Computed values

HSE gives a nitrogen dangling bond with three Ga neighbours plus an added F atom, near the interface of SiO2 grown on the polar faces of GaN (in the GaN, 1.0 Å away from interface 2 with SiO2, nitrogen face (000-1)) (remark: one site in one model; a lower structure may be missing; the passivant doesn't stay bonded at the defect; the defect moves or rebonds away from this site; this method missed its lab check) a thermodynamic charge-state transition energy (0/-1) from the valence band top of GaN of 1.87 eV and a thermodynamic charge-state transition energy (-1/-2) from the valence band top of GaN of 2.22 eV.